[r²SCAN] La₃Ga₄Cl (space group I4/mcm, no. 140): nearest-neighbour spacing d(Ga–Ga) = 2.60 angstrom, first-neighbor distance r(La–Cl) = 2.85 angstrom
[r²SCAN] Sr2Pt3InGe4 (space group P-4m2): maximum ρλ over the transport axes = 24.4 ×10⁻¹⁶ Ω m²
[r²SCAN] Ba₂Pd₆ZnGa (space group C2/m, no. 12): bare intraband plasma frequency ħω_p = 3.66 eV, lowest unscreened intraband plasma energy over electric-field directions = 3.24 eV, absorptance averaged over the solar spectrum in the opaque limit = 50 %, T_lum (film thickness 10 nm) = 23 %, energy width ΔE of the hyperbolic window = 0.00 eV, mean imaginary dielectric constant ε₂ due to interband transitions at wavelengths of 800 to 2500 nm = 15
[r²SCAN] Sc2RuIr (space group P4/mmm): volume per atom = 16 Å^3/atom